{"formula": "La2Pd3TiSn4", "sg": "C222", "case": "Pb on the Sn site (site 2 of 3), 1/12 substitution", "xc": "DFT (PBEsol)", "ΔE_sub [eV]": 0.8}
{"formula": "CaAg5F8", "sg": "I-4", "case": "Au substituting for Ag (4-fold site), 1 in 10", "xc": "HSE06 hybrid DFT", "remark": "doubtful: the cell isn't fully relaxed", "ΔE_sub [eV]": -0.4}
{"formula": "Mg3RuO6", "sg": "R-3", "case": "Mn substituting for Ru (site 2 of 2), 1 in 4", "xc": "r2SCAN+rVV10", "remark": "doubtful: it includes the strain energy of another functional's geometry", "ΔE_sub [eV]": -1.1}
{"formula": "kesterite-type Cu2ZnGeS4", "case": "P on the Zn site, 1/5 substitution", "xc": "r2SCAN+rVV10", "remark": "doubtful: it includes the strain energy of another functional's geometry", "ΔE_sub [eV]": 3.9}
{"formula": "RbBrCl2", "sg": "R-3m", "case": "I on the Br site, 1/12 substitution", "xc": "DFT (PBEsol)", "ΔE_sub [eV]": -0.2}
{"formula": "MnGaGe", "sg": "P4/nmm", "case": "Sc on the Mn site, 1/8 substitution", "xc": "PET-OMat-S (machine-learned potential)", "ΔE_sub [eV]": -0.2}
{"formula": "θ-Al2O3", "case": "Mo on the Al site (6-fold site), 1/12 substitution", "xc": "DFT (PBEsol)", "ΔE_sub [eV]": 5.1}
{"formula": "CaCuBi2", "sg": "P4/nmm", "case": "Sn on the Bi site (8-fold site), 1/16 substitution", "xc": "r2SCAN+SOC", "remark": "doubtful: it includes the strain energy of another functional's geometry", "ΔE_sub [eV]": 0.2}
{"formula": "Co2ZrSi2", "sg": "I4/mmm", "case": "Mn on the Zr site, 1/5 substitution", "xc": "DFT (PBEsol)", "ΔE_sub [eV]": 3.3}
{"formula": "Be4CoAl", "sg": "F-43m", "case": "Ir on the Co site, 1/8 substitution", "xc": "DFT (PBEsol)", "ΔE_sub [eV]": -1.2}
{"formula": "La3Pt4", "sg": "R-3", "case": "Lu on the La site, 1/12 substitution", "xc": "r2SCAN-L", "remark": "doubtful: it includes the strain energy of another functional's geometry", "ΔE_sub [eV]": 0.1}
{"formula": "Hf3NbAl2C2", "sg": "P3m1", "case": "Zn on the Al site (next to 6 Al, 3 Hf and 3 Nb), 1/8 substitution", "xc": "HSE06 hybrid DFT", "ΔE_sub [eV]": 0.9}
{"formula": "HfPd6Ag", "sg": "P4/mmm", "case": "Au on the Pd site (next to 4 Ag and 8 Pd), 1/24 substitution", "xc": "DFT (PBEsol)", "ΔE_sub [eV]": -0.2}
{"formula": "Pd5CdP", "sg": "P4/mmm", "case": "Se substituting for P, 1 in 4", "xc": "DFT (PBEsol)", "ΔE_sub [eV]": 1.3}
{"formula": "Cd3AsI3", "sg": "Pm", "case": "Al on the Cd site (site 3 of 3), 1/12 substitution", "xc": "DFT (PBEsol)", "ΔE_sub [eV]": 0.6}
{"formula": "Sn2SSe3", "sg": "P3m1", "case": "Al substituting for Sn (site 1 of 4), 1 in 12", "xc": "PET-MAD-S 1.6 (machine-learned potential)", "remark": "doubtful: it includes the strain energy of another functional's geometry", "ΔE_sub [eV]": -0.5}
{"formula": "InGaS2Se", "sg": "Cm", "case": "As on the S site (next to 1 Ga and 2 In), 1/12 substitution", "xc": "r2SCAN meta-GGA", "ΔE_sub [eV]": 1.6}
{"formula": "BaCaZnBi2", "sg": "Cmc21", "case": "Sn substituting for Bi (8-fold site), 1 in 12", "xc": "DFT-LDA", "remark": "doubtful: it includes the strain energy of another functional's geometry", "ΔE_sub [eV]": 0.6}
{"formula": "Sc7Te", "sg": "Cmcm", "case": "Se on the Te site, 1/4 substitution", "xc": "HSE06 hybrid DFT", "remark": "doubtful: it includes the strain energy of another functional's geometry", "ΔE_sub [eV]": -0.7}
{"formula": "Nb3Al2C", "sg": "P4132", "case": "As on the Al site, 1/8 substitution", "xc": "r2SCAN meta-GGA", "remark": "doubtful", "ΔE_sub [eV]": 0.8}
{"formula": "In3GaSe4", "sg": "Cm", "case": "Ge on the In site (site 3 of 3), 1/12 substitution", "xc": "r2SCAN+D3(BJ)", "ΔE_sub [eV]": 1.6}
{"formula": "Sc4ZrZn", "sg": "P4/mmm", "case": "Ag substituting for Zn, 1 in 4", "xc": "HSE06 hybrid DFT", "ΔE_sub [eV]": 0.4}
{"formula": "SnGa4S7", "sg": "Pc", "case": "P substituting for S (site 4 of 7), 1 in 14", "xc": "LAK", "remark": "doubtful: it includes the strain energy of another functional's geometry", "ΔE_sub [eV]": 2.3}
{"formula": "Co2AsO4Cl", "sg": "P21/m", "case": "Si on the As site, 1/4 substitution", "xc": "DFT (PBEsol)", "ΔE_sub [eV]": -4.2}
{"formula": "rhombohedral CdSnO3", "case": "Y on the Sn site, 1/8 substitution", "xc": "PET-OMat-S (machine-learned potential)", "ΔE_sub [eV]": -3.2}
{"formula": "Ba2ScIrO6", "sg": "Fm-3m", "case": "C on the O site, 1/18 substitution", "xc": "MACE-MPA-0 (machine-learned potential)", "ΔE_sub [eV]": 5.4}
{"formula": "C15 TaV2", "sg": "Fd-3m", "case": "Na substituting for Ta, 1 in 8", "xc": "N12", "ΔE_sub [eV]": 4.9}
{"formula": "Pb3O4", "sg": "Pbam", "case": "P on the O site (3-fold site), 1/16 substitution", "xc": "HSE06 hybrid DFT", "ΔE_sub [eV]": 4.0}
{"formula": "La2AsTe", "sg": "R3m", "case": "P on the Te site, 1/13 substitution", "xc": "HSE06 hybrid DFT", "remark": "doubtful: it includes the strain energy of another functional's geometry", "ΔE_sub [eV]": 1.0}
{"formula": "Y4Au3Al", "sg": "Pmm2", "case": "Cd substituting for Au (site 1 of 3), 1 in 12", "xc": "vdW-DF-C09", "remark": "doubtful: it includes the strain energy of another functional's geometry", "ΔE_sub [eV]": 1.1}
{"formula": "Bi2Ge3O9", "sg": "P63/m", "case": "C substituting for Ge, 1 in 6", "xc": "HSE06 hybrid DFT", "ΔE_sub [eV]": 2.5}
{"formula": "ZrTa2AlC2", "sg": "P63/mmc", "case": "Nb on the Zr site, 1/8 substitution", "xc": "DFT (PBEsol)", "ΔE_sub [eV]": 0.6}